DFT results

Q: What does DFT (PBEsol) give for antiperovskite Lu3AlC in Pm-3m?
A: The electronic DOS in a window of about ±0.2 eV centered on the Fermi energy is 0.216 states/eV per atom, the Hill-averaged shear modulus GH is 78.02 GPa, the Young's modulus (Voigt–Reuss–Hill average) is 183.2 GPa, the single-crystal elastic constant C11 is 210.5 GPa, the single-crystal elastic constant C12 is 35.23 GPa and the single-crystal elastic constant C44 is 72.19 GPa.

Q: What does DFT (PBEsol) give for rhombohedral In2Au2Al3Sb7 in R3m?
A: The ΔEf is 0.00 eV per atom.